Calculated properties

According to HSE06 hybrid DFT, Ag2 Pb1 S4 Zn1 (space group I-4) ((001) in-plane biaxial strain of -1.5%) has a V/N of 23.7 Å^3/atom.
According to DFT (PBEsol), Ba2 Cl6 Rb1 Tl1 (space group R3) (remark: without LO-TO splitting) has an ω_max(Γ) of 211 cm^-1.
At the HSE06 hybrid DFT level, Cu2 In1 Sn4 (space group R-3m) (remark: without LO-TO splitting) shows an ω_max(Γ) of 151 cm^-1.
At the PET-OMAD-S (machine-learned potential) level, Ba1 S3 Sr2 (space group P-3m1) (remark: without LO-TO splitting) shows an ω_max(Γ) of 255 cm^-1.
At the HSE06 hybrid DFT level, Sc3 Se1 W2 (space group Immm) shows a N(E) within ~0.2 eV of EF of 0.769 states/eV per atom.
According to DD-r2SCANH, Mg1 Te3 Zn2 (space group Imm2) has a calculated band gap of 2.89 eV.
At the r2SCAN meta-GGA level, B1 V2 (space group I4/mcm) shows a V/N of 10.4 Å^3/atom.
At the GFN1-xTB (tight binding) level, ordered Sn0.25Si0.75 (space group Pmmn) (under uniaxial strain of -1.5% in the [010] direction) shows a V/N of 24.0 Å^3/atom.